Simulation summary

| Compound | Space group | System | Theory | Energy relative to the unstrained cell [meV/atom] | Mean in-plane stress, positive in tension [GPa] |
|---|---|---|---|---|---|
| HfFe2BaO6 | R3, #146 | -3.6% biaxial strain in the (0001) plane | PET-OMat-S+D3(BJ) (machine-learned potential) | 33.60 | -12.38 |
| Sn2GeTe3 | P-3m1, #164 | +0.8% biaxial strain in the (10-10) plane | DFT-PBEsol | 0.930 | 0.712 |